DFT results

crystal & space group & case & theory & remark & result \\
\hline
LiS & P-1 & - & B1WC & - & theoretical smallest direct gap 2.989 eV \\
CaSn2Se3 & Immm & +1.5% shear, axes [001] and [010] & PET-OMat-S+D3(BJ) (machine-learned potential) & without LO-TO splitting & ω_max(Γ) 192 1/cm \\
MgPb4S4Se & C2/m & - & HSE & - & a 13.78 angstrom; b-axis length 4.142 angstrom; unit-cell parameter c 10.32 angstrom; crystallographic density Dx 6.889 g cm⁻³; ⟨dNN⟩ 2.759 angstrom; conventional-cell β 119.8 degrees \\
MgTiIrGa & F-43m & - & r²SCAN & doubtful & me* 1.32 m_0 \\
NiF3 & Pm-3m & constrained to the TiF3 lattice & optB88-vdW & - & theoretical VBM–CBM gap 0.00 eV \\
ScAuGe & F-43m & +1.6% uniaxial strain along [111] & GGA-PBEsol & - & theoretical VBM–CBM gap 0.24 eV \\
ZnHg2Te3 & I-4m2 & - & r²SCAN & - & enthalpy of formation -0.31 eV atom⁻¹ \\
LaAgPt2Al2 & Cccm & - & PBEsol+SOC & - & theoretical VBM–CBM gap 0.00 eV \\
Ta3W5 & Im-3m & - & HSE12 & - & theoretical VBM–CBM gap 0.00 eV \\
BaPb2O3 & C2/c & - & AM05 & - & atomic volume 21.8 Å³ per atom \\
Nb4Mo & I4/m & under biaxial strain of +0.5% in the (001) plane & HSEsol & - & theoretical VBM–CBM gap 0.00 eV \\
Ca2CdSe3 & Immm & - & GGA-PBEsol & - & enthalpy of formation -1.28 eV atom⁻¹ \\
Ag2RuBr6 & Fm-3m & - & GGA-PBEsol & not the ground state & lowest ω_opt(Γ) (< 0 if imaginary) -97.70 1/cm \\
MgAu3In2 & P-3m1 & on the lattice of MgRh3In2 & HSE & - & density of electronic states g(E) within roughly 0.2 eV on either side of the Fermi level 0.227 states/eV per atom \\
BaSrMgP2 & Cm & - & r²SCAN & - & enthalpy of formation -1.21 eV atom⁻¹ \\
SnGe5C2 & Cmm2 & - & GGA-PBEsol & - & a 7.174 angstrom; b-axis length 7.444 angstrom; unit-cell parameter c 5.386 angstrom; crystallographic density Dx 5.840 g cm⁻³; ⟨dNN⟩ 2.182 angstrom; shortest Ge nearest-neighbour distance 2.084 angstrom \\